First-principles data

Q: What does optB88-vdW give for Ni9Cu2Ag (C2/m) (remark: doubtful: it includes the strain energy of another functional's geometry)?
A: The mixing energy relative to Ni3Cu and Ni3Ag in the R-3m structure is 4.548 meV per atom.